Relaxed structures from a DFT study of SiH2Cl2 adsorbed on amorphous Ta2O5 with 4.7 OH per nm²

They can include metastable forms and reference structures, such as a clean host or a free molecule. Learned potentials proposed many of the starting structures, and made any amorphous part.

A slab (Cl2H14O66SiTa24), relaxed in r2SCAN+rVV10 with the first 49 atoms held:
107
Lattice="11.1278 0 0 -0.443 11.4116 0 0 0 33" pbc="T T F"
H 3.724 9.519 5
H 2.882 7.387 5.176
O 2.842 9.295 5.318
O 2.924 6.495 5.567
H 0.595 9.244 5.573
H 1.855 0.684 6.546
O 0.745 9.534 6.479
H 6.773 5.905 6.679
O 9.882 7.999 6.74
O 7.698 6.181 6.752
O 4.599 10.291 6.785
O 2.536 0.328 7.125
O 4.84 5.154 7.054
Ta 2.679 9.712 7.248
Ta 3.183 6.081 7.387
O 7.596 0.341 7.471
O 9.711 10.951 7.577
H 5.228 4.593 7.747
O 1.61 5.16 7.701
O 10.525 2.332 7.774
O 10.202 5.142 7.752
Ta 9.133 6.652 7.841
O 3.209 7.957 7.753
Ta 5.841 0.005 8.033
O 1.934 2.64 7.963
Ta 10.502 9.309 8.037
O 4.866 1.625 8.154
Ta 9.224 1.087 8.33
Ta 0.371 3.85 8.551
O 7.918 2.576 8.663
O 1.227 9.525 8.707
Ta 3.028 1.444 8.814
O 8.508 8.423 8.819
O 3.427 10.754 8.916
O -0.254 7.551 9.128
O 3.652 5.793 9.381
O 8.093 5.995 9.474
O 5.946 4.169 9.618
O 5.814 10.594 9.649
Ta 7.89 4.029 9.814
O 9.86 3.814 9.904
O 9.649 0.663 10.041
O 5.704 8.032 9.97
O 10.435 9.963 10.014
O 1.763 1.004 10.234
O 3.557 2.826 10.165
O 1.224 3.877 10.188
Ta 7.494 7.897 10.373
O 2.809 8.551 10.393
Ta 0.806 8.459 10.534
Ta 4.33 4.612 10.556
Ta 4.376 9.518 10.61
Ta 0.221 0.01 11.222
O 1.262 6.76 11.402
O -0.046 2.04 11.549
O 7.712 9.403 11.464
O 3.751 11.163 11.537
O 8.005 3.526 11.591
Ta 1.962 2.702 11.714
O 10.233 8.076 11.706
O 0.993 9.992 11.714
O 5.383 5.494 11.896
Ta 10.028 3.583 11.99
O 2.926 4.579 11.966
O 10.016 5.423 11.994
O 7.708 6.817 11.99
O 4.824 8.975 12.351
O 3.581 2.233 12.63
O 9.693 11.114 12.687
O 1.594 0.867 12.761
O 0.804 3.909 12.857
Ta 1.673 5.814 12.957
Ta 3.431 0.34 13.102
Ta 9.645 7.015 13.083
Ta 8.191 10.157 13.167
O 6.679 11.274 13.221
Ta 6.499 5.938 13.342
O 3.061 7.037 13.332
O 9.393 3.138 13.745
O 0.161 6.687 13.909
O 8.666 8.481 13.954
O 2.874 9.982 13.951
O 8.356 5.662 14.119
Ta 4.012 8.482 14.109
O 5.675 7.246 14.27
O 6.279 4.343 14.356
O 4.768 0.738 14.466
Ta 8.034 3.757 14.899
O 2.196 5.18 14.925
Ta 6.494 0.316 15.045
O 7.303 2.011 15.152
O 5.358 9.7 15.153
O 7.991 10.752 15.15
H 0.011 4.386 15.406
H 2.718 5.87 15.374
Cl 2.304 2.448 15.831
O 3.379 7.814 15.822
H 5.83 9.202 15.829
H 8.373 10.307 15.911
Si 1.25 4.204 16.174
O 8.533 4.15 16.62
H 3.258 8.26 16.662
O 6.43 0.087 16.954
H 9.369 3.87 17.121
H 1.779 5.061 17.248
H 6.857 0.671 17.585
Cl -0.103 3.203 17.812

A slab (Cl2H14O66SiTa24), relaxed in r2SCAN+rVV10 with the first 49 atoms held:
107
Lattice="11.1278 0 0 -0.443 11.4116 0 0 0 33" pbc="T T F"
H 3.724 9.519 5
H 2.882 7.387 5.176
O 2.842 9.295 5.318
O 2.924 6.495 5.567
H 0.595 9.244 5.573
H 1.855 0.684 6.546
O 0.745 9.534 6.479
H 6.773 5.905 6.679
O 9.882 7.999 6.74
O 7.698 6.181 6.752
O 4.599 10.291 6.785
O 2.536 0.328 7.125
O 4.84 5.154 7.054
Ta 2.679 9.712 7.248
Ta 3.183 6.081 7.387
O 7.596 0.341 7.471
O 9.711 10.951 7.577
H 5.228 4.593 7.747
O 1.61 5.16 7.701
O 10.525 2.332 7.774
O 10.202 5.142 7.752
Ta 9.133 6.652 7.841
O 3.209 7.957 7.753
Ta 5.841 0.005 8.033
O 1.934 2.64 7.963
Ta 10.502 9.309 8.037
O 4.866 1.625 8.154
Ta 9.224 1.087 8.33
Ta 0.371 3.85 8.551
O 7.918 2.576 8.663
O 1.227 9.525 8.707
Ta 3.028 1.444 8.814
O 8.508 8.423 8.819
O 3.427 10.754 8.916
O -0.254 7.551 9.128
O 3.652 5.793 9.381
O 8.093 5.995 9.474
O 5.946 4.169 9.618
O 5.814 10.594 9.649
Ta 7.89 4.029 9.814
O 9.86 3.814 9.904
O 9.649 0.663 10.041
O 5.704 8.032 9.97
O 10.435 9.963 10.014
O 1.763 1.004 10.234
O 3.557 2.826 10.165
O 1.224 3.877 10.188
Ta 7.494 7.897 10.373
O 2.809 8.551 10.393
Ta 0.815 8.464 10.529
Ta 4.333 4.612 10.554
Ta 4.381 9.507 10.624
Ta 0.223 0.01 11.221
O 1.267 6.753 11.379
O 7.721 9.405 11.461
O 3.775 11.191 11.522
O -0.051 2.034 11.551
O 8.004 3.527 11.59
Ta 1.954 2.706 11.713
O 10.265 8.09 11.737
O 1.006 10.002 11.706
O 5.387 5.488 11.906
Ta 10.035 3.595 11.982
O 2.927 4.588 11.956
O 9.99 5.44 11.986
O 7.714 6.833 11.999
O 4.777 8.946 12.352
O 3.563 2.268 12.674
O 9.698 11.111 12.689
O 1.607 0.874 12.764
O 0.786 3.921 12.821
Ta 1.696 5.839 12.943
Ta 3.456 0.351 13.085
Ta 9.66 7.017 13.094
Ta 8.189 10.162 13.166
O 6.682 11.276 13.221
Ta 6.499 5.957 13.346
O 3.046 7.058 13.365
O 9.406 3.174 13.748
O 0.179 6.642 13.926
O 8.662 8.485 13.957
O 2.88 10.028 13.973
O 8.359 5.687 14.131
Ta 3.996 8.515 14.187
O 5.651 7.238 14.289
O 6.285 4.372 14.38
O 4.796 0.763 14.451
O 2.306 4.953 14.808
Ta 8.059 3.79 14.909
H 3.247 5.027 15.01
Ta 6.519 0.357 15.052
O 7.334 2.045 15.145
O 5.444 9.689 15.088
O 7.997 10.783 15.159
H 0.116 4.482 15.413
H 6.071 9.115 15.542
O 3.385 7.968 15.877
H 8.447 10.433 15.932
H 2.142 2.9 16.033
Si 1.336 4.128 16.148
H 2.933 7.272 16.376
O 8.601 4.179 16.62
O 6.332 0.181 16.933
H 9.421 3.855 17.102
H 5.502 10.921 17.496
Cl 2.04 5.507 17.57
Cl 0.002 3.064 17.681

A slab (Cl2H14O66SiTa24), relaxed in r2SCAN+rVV10 with the first 49 atoms held:
107
Lattice="11.1278 0 0 -0.443 11.4116 0 0 0 33" pbc="T T F"
H 3.724 9.519 5
H 2.882 7.387 5.176
O 2.842 9.295 5.318
O 2.924 6.495 5.567
H 0.595 9.244 5.573
H 1.855 0.684 6.546
O 0.745 9.534 6.479
H 6.773 5.905 6.679
O 9.882 7.999 6.74
O 7.698 6.181 6.752
O 4.599 10.291 6.785
O 2.536 0.328 7.125
O 4.84 5.154 7.054
Ta 2.679 9.712 7.248
Ta 3.183 6.081 7.387
O 7.596 0.341 7.471
O 9.711 10.951 7.577
H 5.228 4.593 7.747
O 1.61 5.16 7.701
O 10.525 2.332 7.774
O 10.202 5.142 7.752
Ta 9.133 6.652 7.841
O 3.209 7.957 7.753
Ta 5.841 0.005 8.033
O 1.934 2.64 7.963
Ta 10.502 9.309 8.037
O 4.866 1.625 8.154
Ta 9.224 1.087 8.33
Ta 0.371 3.85 8.551
O 7.918 2.576 8.663
O 1.227 9.525 8.707
Ta 3.028 1.444 8.814
O 8.508 8.423 8.819
O 3.427 10.754 8.916
O -0.254 7.551 9.128
O 3.652 5.793 9.381
O 8.093 5.995 9.474
O 5.946 4.169 9.618
O 5.814 10.594 9.649
Ta 7.89 4.029 9.814
O 9.86 3.814 9.904
O 9.649 0.663 10.041
O 5.704 8.032 9.97
O 10.435 9.963 10.014
O 1.763 1.004 10.234
O 3.557 2.826 10.165
O 1.224 3.877 10.188
Ta 7.494 7.897 10.373
O 2.809 8.551 10.393
Ta 0.814 8.464 10.53
Ta 4.333 4.611 10.554
Ta 4.377 9.513 10.623
Ta 0.224 0.01 11.222
O 1.272 6.748 11.385
O -0.054 2.034 11.548
O 7.729 9.402 11.463
O 3.766 11.18 11.541
O 8.003 3.528 11.59
Ta 1.954 2.704 11.712
O 10.274 8.088 11.745
O 1.005 9.998 11.706
O 5.388 5.49 11.904
Ta 10.036 3.593 11.983
O 2.932 4.588 11.966
O 9.993 5.44 11.981
O 7.719 6.832 11.998
O 4.78 8.94 12.35
O 1.609 0.874 12.749
O 3.575 2.268 12.657
O 9.702 11.112 12.692
O 0.786 3.92 12.815
Ta 1.698 5.836 12.946
Ta 3.455 0.368 13.102
Ta 9.665 7.009 13.095
Ta 8.2 10.152 13.171
O 6.687 11.254 13.23
Ta 6.503 5.956 13.344
O 3.039 7.062 13.381
O 9.409 3.177 13.75
O 0.182 6.624 13.937
O 8.671 8.476 13.962
O 2.887 10.032 13.984
O 8.361 5.684 14.129
Ta 4.004 8.523 14.176
O 5.661 7.243 14.281
O 4.823 0.761 14.444
O 6.285 4.368 14.378
O 2.316 4.93 14.829
Ta 8.057 3.787 14.91
H 3.261 4.735 14.885
Ta 6.532 0.35 15.062
O 7.349 2.037 15.148
O 5.431 9.684 15.115
O 8.004 10.768 15.167
H 0.122 4.478 15.448
H 6.054 9.107 15.572
Cl 2.23 2.254 15.854
O 3.397 7.942 15.884
H 8.457 10.42 15.939
Si 1.34 4.115 16.184
H 2.943 7.145 16.169
O 8.586 4.188 16.619
O 6.338 0.182 16.943
H 9.41 3.917 17.13
H 2.031 4.933 17.198
H 5.464 10.945 17.501
Cl -0.019 3.291 17.847

A slab (Cl2H14O66SiTa24), relaxed in r2SCAN+rVV10 with the first 49 atoms held:
107
Lattice="11.1278 0 0 -0.443 11.4116 0 0 0 33" pbc="T T F"
H 3.724 9.519 5
H 2.882 7.387 5.176
O 2.842 9.295 5.318
O 2.924 6.495 5.567
H 0.595 9.244 5.573
H 1.855 0.684 6.546
O 0.745 9.534 6.479
H 6.773 5.905 6.679
O 9.882 7.999 6.74
O 7.698 6.181 6.752
O 4.599 10.291 6.785
O 2.536 0.328 7.125
O 4.84 5.154 7.054
Ta 2.679 9.712 7.248
Ta 3.183 6.081 7.387
O 7.596 0.341 7.471
O 9.711 10.951 7.577
H 5.228 4.593 7.747
O 1.61 5.16 7.701
O 10.525 2.332 7.774
O 10.202 5.142 7.752
Ta 9.133 6.652 7.841
O 3.209 7.957 7.753
Ta 5.841 0.005 8.033
O 1.934 2.64 7.963
Ta 10.502 9.309 8.037
O 4.866 1.625 8.154
Ta 9.224 1.087 8.33
Ta 0.371 3.85 8.551
O 7.918 2.576 8.663
O 1.227 9.525 8.707
Ta 3.028 1.444 8.814
O 8.508 8.423 8.819
O 3.427 10.754 8.916
O -0.254 7.551 9.128
O 3.652 5.793 9.381
O 8.093 5.995 9.474
O 5.946 4.169 9.618
O 5.814 10.594 9.649
Ta 7.89 4.029 9.814
O 9.86 3.814 9.904
O 9.649 0.663 10.041
O 5.704 8.032 9.97
O 10.435 9.963 10.014
O 1.763 1.004 10.234
O 3.557 2.826 10.165
O 1.224 3.877 10.188
Ta 7.494 7.897 10.373
O 2.809 8.551 10.393
Ta 0.811 8.417 10.549
Ta 4.327 4.612 10.552
Ta 4.372 9.521 10.617
Ta -0.191 11.4 11.206
O 1.222 6.752 11.398
O 7.715 9.414 11.454
O 3.757 11.209 11.54
O -0.041 2.029 11.569
O 8.013 3.511 11.584
Ta 1.95 2.723 11.718
O 10.207 8.108 11.73
O 0.997 9.977 11.722
O 2.914 4.61 11.939
O 5.374 5.5 11.899
Ta 10.048 3.604 11.963
O 9.958 5.443 11.989
O 7.691 6.831 12.005
O 4.824 9.006 12.345
O 3.567 2.311 12.693
O 9.733 11.103 12.697
O 1.635 0.867 12.763
O 0.793 3.925 12.843
Ta 1.762 5.85 13.03
Ta 3.499 0.408 13.116
Ta 9.662 7.018 13.095
Ta 8.228 10.143 13.144
O 3.034 7.211 13.236
O 6.768 11.316 13.24
Ta 6.484 5.956 13.335
O 9.399 3.204 13.738
O 0.163 6.657 13.922
O 8.659 8.481 13.98
O 2.926 10.104 14.05
O 8.339 5.701 14.165
Ta 4.012 8.558 14.156
O 6.297 4.312 14.314
O 5.655 7.254 14.266
O 4.93 0.812 14.417
H 10.773 1.582 14.613
O 2.413 5.233 14.778
Ta 8.049 3.807 14.89
Ta 6.603 0.357 15.067
O 5.477 9.704 15.111
H 2.164 4.403 15.195
H 0.072 10.728 15.218
O 8.078 10.768 15.17
O 7.437 2.049 15.253
H 6.125 9.094 15.483
Si 0.371 0.741 15.558
Cl 2.271 1.519 15.823
H 3.054 6.91 15.83
O 3.383 7.824 15.792
H 8.427 10.288 15.925
O 8.623 4.251 16.63
O 6.392 0.158 16.961
H 8.823 3.629 17.335
Cl 10.548 0.882 17.383
H 5.515 10.857 17.432

A slab (Cl2H14O66SiTa24), relaxed in r2SCAN+rVV10 with the first 49 atoms held:
107
Lattice="11.1278 0 0 -0.443 11.4116 0 0 0 33" pbc="T T F"
H 3.724 9.519 5
H 2.882 7.387 5.176
O 2.842 9.295 5.318
O 2.924 6.495 5.567
H 0.595 9.244 5.573
H 1.855 0.684 6.546
O 0.745 9.534 6.479
H 6.773 5.905 6.679
O 9.882 7.999 6.74
O 7.698 6.181 6.752
O 4.599 10.291 6.785
O 2.536 0.328 7.125
O 4.84 5.154 7.054
Ta 2.679 9.712 7.248
Ta 3.183 6.081 7.387
O 7.596 0.341 7.471
O 9.711 10.951 7.577
H 5.228 4.593 7.747
O 1.61 5.16 7.701
O 10.525 2.332 7.774
O 10.202 5.142 7.752
Ta 9.133 6.652 7.841
O 3.209 7.957 7.753
Ta 5.841 0.005 8.033
O 1.934 2.64 7.963
Ta 10.502 9.309 8.037
O 4.866 1.625 8.154
Ta 9.224 1.087 8.33
Ta 0.371 3.85 8.551
O 7.918 2.576 8.663
O 1.227 9.525 8.707
Ta 3.028 1.444 8.814
O 8.508 8.423 8.819
O 3.427 10.754 8.916
O -0.254 7.551 9.128
O 3.652 5.793 9.381
O 8.093 5.995 9.474
O 5.946 4.169 9.618
O 5.814 10.594 9.649
Ta 7.89 4.029 9.814
O 9.86 3.814 9.904
O 9.649 0.663 10.041
O 5.704 8.032 9.97
O 10.435 9.963 10.014
O 1.763 1.004 10.234
O 3.557 2.826 10.165
O 1.224 3.877 10.188
Ta 7.494 7.897 10.373
O 2.809 8.551 10.393
Ta 0.798 8.468 10.528
Ta 4.343 4.618 10.553
Ta 4.378 9.515 10.592
Ta 0.223 0.018 11.227
O 1.238 6.71 11.329
O 7.717 9.406 11.466
O 3.783 11.168 11.532
O -0.044 2.037 11.579
O 7.976 3.514 11.573
Ta 1.95 2.715 11.715
O 10.261 8.068 11.737
O 0.997 9.995 11.709
O 5.392 5.552 11.85
O 2.941 4.582 11.975
O 9.994 5.405 12.048
O 7.736 6.823 11.991
Ta 9.974 3.553 12.055
O 4.829 8.955 12.336
O 3.574 2.256 12.669
O 9.695 11.113 12.694
O 1.623 0.858 12.771
O 0.82 3.915 12.873
Ta 1.655 5.833 12.888
Ta 3.475 0.356 13.095
Ta 9.655 7 13.113
Ta 8.188 10.158 13.169
Ta 6.527 5.912 13.317
O 3.008 7.095 13.254
O 6.668 11.26 13.26
O 9.3 3.144 13.725
O 0.194 6.67 13.92
O 8.665 8.493 13.959
O 2.913 10.003 13.977
O 6.365 4.227 14.139
Ta 4.025 8.481 14.069
O 8.347 5.725 14.196
O 5.644 7.184 14.264
O 4.802 0.761 14.476
O 2.358 5.272 14.966
Ta 6.533 0.371 15.086
Ta 8.021 3.838 15.082
O 5.377 9.631 15.147
O 7.972 10.738 15.18
O 7.374 2.026 15.262
H 1.749 2.841 15.302
H 2.712 6.13 15.361
H 6.095 9.055 15.437
O 3.288 7.649 15.729
H 8.406 10.354 15.945
Si 2.337 3.978 16.023
Cl 10.095 4.027 16.348
Cl 4.262 3.549 16.547
H 3.447 7.931 16.631
O 7.303 4.486 16.725
O 6.333 0.121 16.971
H 1.657 4.38 17.261
H 5.496 10.772 17.4
H 7.831 4.624 17.515

A slab (Cl2H14O66SiTa24), relaxed in r2SCAN+rVV10 with the first 49 atoms held:
107
Lattice="11.1278 0 0 -0.443 11.4116 0 0 0 33" pbc="T T F"
H 3.724 9.519 5
H 2.882 7.387 5.176
O 2.842 9.295 5.318
O 2.924 6.495 5.567
H 0.595 9.244 5.573
H 1.855 0.684 6.546
O 0.745 9.534 6.479
H 6.773 5.905 6.679
O 9.882 7.999 6.74
O 7.698 6.181 6.752
O 4.599 10.291 6.785
O 2.536 0.328 7.125
O 4.84 5.154 7.054
Ta 2.679 9.712 7.248
Ta 3.183 6.081 7.387
O 7.596 0.341 7.471
O 9.711 10.951 7.577
H 5.228 4.593 7.747
O 1.61 5.16 7.701
O 10.525 2.332 7.774
O 10.202 5.142 7.752
Ta 9.133 6.652 7.841
O 3.209 7.957 7.753
Ta 5.841 0.005 8.033
O 1.934 2.64 7.963
Ta 10.502 9.309 8.037
O 4.866 1.625 8.154
Ta 9.224 1.087 8.33
Ta 0.371 3.85 8.551
O 7.918 2.576 8.663
O 1.227 9.525 8.707
Ta 3.028 1.444 8.814
O 8.508 8.423 8.819
O 3.427 10.754 8.916
O -0.254 7.551 9.128
O 3.652 5.793 9.381
O 8.093 5.995 9.474
O 5.946 4.169 9.618
O 5.814 10.594 9.649
Ta 7.89 4.029 9.814
O 9.86 3.814 9.904
O 9.649 0.663 10.041
O 5.704 8.032 9.97
O 10.435 9.963 10.014
O 1.763 1.004 10.234
O 3.557 2.826 10.165
O 1.224 3.877 10.188
Ta 7.494 7.897 10.373
O 2.809 8.551 10.393
Ta 0.799 8.476 10.526
Ta 4.344 4.623 10.557
Ta 4.379 9.508 10.592
Ta 0.224 0.017 11.228
O 1.263 6.735 11.34
O 7.704 9.403 11.475
O 3.804 11.151 11.546
O -0.04 2.034 11.579
O 7.991 3.514 11.572
Ta 1.964 2.703 11.717
O 10.271 8.07 11.738
O 1.002 10 11.706
O 5.389 5.57 11.839
Ta 9.991 3.566 12.027
O 2.935 4.581 11.975
O 10.022 5.411 12.027
O 7.742 6.817 11.99
O 4.809 8.907 12.333
O 3.589 2.244 12.649
O 9.7 11.105 12.691
O 1.634 0.857 12.777
O 0.815 3.9 12.879
Ta 1.636 5.821 12.883
Ta 3.489 0.346 13.106
Ta 9.636 7.009 13.107
Ta 8.181 10.174 13.172
Ta 6.519 5.885 13.33
O 6.706 11.334 13.251
O 2.983 7.024 13.402
O 9.304 3.169 13.724
O 0.168 6.64 13.931
O 8.669 8.501 13.959
O 2.927 9.981 13.958
O 6.365 4.211 14.111
Ta 4.053 8.461 14.084
O 8.361 5.713 14.184
O 5.611 7.131 14.298
O 4.804 0.761 14.484
O 2.227 5.079 14.958
O 5.463 9.649 15.028
Ta 6.549 0.379 15.092
Ta 8.077 3.829 15.08
O 8.005 10.765 15.174
O 7.372 2.049 15.298
H 1.517 4.677 15.475
H 2.609 5.808 15.477
H 6.037 9.091 15.569
O 3.416 7.895 15.889
H 8.385 10.308 15.928
O 9.603 3.936 16.253
O 6.347 0.069 16.947
Cl 6.941 4.805 16.978
H 9.488 4.306 17.132
Si 3.469 8.365 17.426
H 5.721 10.69 17.467
H 2.97 9.744 17.605
Cl 5.441 8.394 18.1
H 2.766 7.397 18.291

A slab (H12O66Ta24), relaxed in r2SCAN+rVV10 with the first 49 atoms held:
102
Lattice="11.1278 0 0 -0.443 11.4116 0 0 0 29" pbc="T T F"
H 3.724 9.519 5
H 2.882 7.387 5.176
O 2.842 9.295 5.318
O 2.924 6.495 5.567
H 0.595 9.244 5.573
H 1.855 0.684 6.546
O 0.745 9.534 6.479
H 6.773 5.905 6.679
O 9.882 7.999 6.74
O 7.698 6.181 6.752
O 4.599 10.291 6.785
O 2.536 0.328 7.125
O 4.84 5.154 7.054
Ta 2.679 9.712 7.248
Ta 3.183 6.081 7.387
O 7.596 0.341 7.471
O 9.711 10.951 7.577
H 5.228 4.593 7.747
O 1.61 5.16 7.701
O 10.525 2.332 7.774
O 10.202 5.142 7.752
Ta 9.133 6.652 7.841
O 3.209 7.957 7.753
Ta 5.841 0.005 8.033
O 1.934 2.64 7.963
Ta 10.502 9.309 8.037
O 4.866 1.625 8.154
Ta 9.224 1.087 8.33
Ta 0.371 3.85 8.551
O 7.918 2.576 8.663
O 1.227 9.525 8.707
Ta 3.028 1.444 8.814
O 8.508 8.423 8.819
O 3.427 10.754 8.916
O -0.254 7.551 9.128
O 3.652 5.793 9.381
O 8.093 5.995 9.474
O 5.946 4.169 9.618
O 5.814 10.594 9.649
Ta 7.89 4.029 9.814
O 9.86 3.814 9.904
O 9.649 0.663 10.041
O 5.704 8.032 9.97
O 10.435 9.963 10.014
O 1.763 1.004 10.234
O 3.557 2.826 10.165
O 1.224 3.877 10.188
Ta 7.494 7.897 10.373
O 2.809 8.551 10.393
Ta 4.32 4.612 10.556
Ta 0.807 8.413 10.56
Ta 4.372 9.524 10.597
Ta -0.205 11.4 11.211
O 1.237 6.789 11.465
O 7.695 9.406 11.469
O 3.754 11.198 11.503
O -0.045 2.027 11.555
O 8.003 3.499 11.582
Ta 1.955 2.711 11.713
O 10.186 8.087 11.71
O 0.994 9.979 11.72
O 5.368 5.514 11.886
Ta 10.027 3.578 11.971
O 2.91 4.593 11.955
O 9.958 5.417 12.003
O 7.684 6.819 12.003
O 4.862 9.042 12.346
O 3.57 2.271 12.661
O 9.712 11.096 12.69
O 1.616 0.869 12.768
O 0.779 3.907 12.844
Ta 3.458 0.359 13.077
Ta 1.694 5.775 13.069
Ta 9.631 7.015 13.085
Ta 8.202 10.163 13.159
O 6.738 11.367 13.224
Ta 6.481 5.938 13.33
O 3.028 7.167 13.255
O 9.37 3.143 13.741
O 0.115 6.652 13.941
O 8.653 8.489 13.968
O 2.889 10.044 13.967
Ta 4.006 8.506 14.071
O 6.279 4.267 14.249
O 8.321 5.67 14.166
O 5.625 7.213 14.276
O 4.806 0.787 14.454
O 2.306 5.246 14.8
Ta 8.006 3.74 14.874
Ta 6.513 0.32 15.032
O 5.431 9.734 15.1
O 8.034 10.776 15.148
O 7.33 2.03 15.314
H 2.721 5.837 15.441
O 3.417 7.942 15.84
H 5.777 9.273 15.871
H 8.339 10.233 15.879
O 8.564 4.231 16.612
H 3.229 8.5 16.596
H 9.041 5.037 16.825
O 6.432 0.024 16.954
H 6.847 0.652 17.549

A slab (H12O66Ta24), relaxed in r2SCAN+rVV10 with the first 49 atoms held:
102
Lattice="11.1278 0 0 -0.443 11.4116 0 0 0 29" pbc="T T F"
H 3.724 9.519 5
H 2.882 7.387 5.176
O 2.842 9.295 5.318
O 2.924 6.495 5.567
H 0.595 9.244 5.573
H 1.855 0.684 6.546
O 0.745 9.534 6.479
H 6.773 5.905 6.679
O 9.882 7.999 6.74
O 7.698 6.181 6.752
O 4.599 10.291 6.785
O 2.536 0.328 7.125
O 4.84 5.154 7.054
Ta 2.679 9.712 7.248
Ta 3.183 6.081 7.387
O 7.596 0.341 7.471
O 9.711 10.951 7.577
H 5.228 4.593 7.747
O 1.61 5.16 7.701
O 10.525 2.332 7.774
O 10.202 5.142 7.752
Ta 9.133 6.652 7.841
O 3.209 7.957 7.753
Ta 5.841 0.005 8.033
O 1.934 2.64 7.963
Ta 10.502 9.309 8.037
O 4.866 1.625 8.154
Ta 9.224 1.087 8.33
Ta 0.371 3.85 8.551
O 7.918 2.576 8.663
O 1.227 9.525 8.707
Ta 3.028 1.444 8.814
O 8.508 8.423 8.819
O 3.427 10.754 8.916
O -0.254 7.551 9.128
O 3.652 5.793 9.381
O 8.093 5.995 9.474
O 5.946 4.169 9.618
O 5.814 10.594 9.649
Ta 7.89 4.029 9.814
O 9.86 3.814 9.904
O 9.649 0.663 10.041
O 5.704 8.032 9.97
O 10.435 9.963 10.014
O 1.763 1.004 10.234
O 3.557 2.826 10.165
O 1.224 3.877 10.188
Ta 7.494 7.897 10.373
O 2.809 8.551 10.393
Ta 4.335 4.612 10.547
Ta 0.831 8.476 10.512
Ta 4.396 9.507 10.645
Ta 0.224 0.012 11.222
O 1.21 6.717 11.31
O 7.727 9.407 11.463
O 3.738 11.207 11.51
O -0.047 2.039 11.557
O 8.014 3.521 11.588
Ta 1.962 2.697 11.727
O 10.259 8.104 11.737
O 1.004 10.001 11.713
O 5.386 5.522 11.874
Ta 10.049 3.603 11.976
O 2.943 4.576 11.971
O 9.972 5.443 11.987
O 7.717 6.834 12.003
O 4.84 9.003 12.335
O 3.539 2.246 12.705
O 9.692 11.113 12.694
O 1.588 0.86 12.764
O 0.808 3.932 12.853
Ta 1.726 5.878 12.871
Ta 3.428 0.302 13.09
Ta 9.665 7.028 13.083
O 3.074 7.117 13.127
Ta 8.188 10.156 13.164
O 6.693 11.291 13.243
Ta 6.494 5.964 13.321
O 9.401 3.172 13.743
O 0.181 6.646 13.897
O 8.665 8.486 13.97
O 2.856 10.027 14.023
O 6.285 4.289 14.24
O 8.333 5.685 14.162
Ta 3.943 8.456 14.246
O 5.654 7.229 14.285
O 4.794 0.747 14.454
Ta 8.005 3.753 14.857
O 2.375 5.423 14.927
Ta 6.493 0.324 15.064
O 5.396 9.677 15.142
O 7.342 2.022 15.228
O 7.975 10.741 15.177
H 2.734 6.307 15.368
H 1.737 5.026 15.527
H 6.081 9.092 15.487
O 3.258 7.661 15.69
H 8.389 10.32 15.934
O 8.578 4.215 16.594
H 8.687 5.1 16.947
O 6.323 0.156 16.966
H 5.44 10.855 17.433
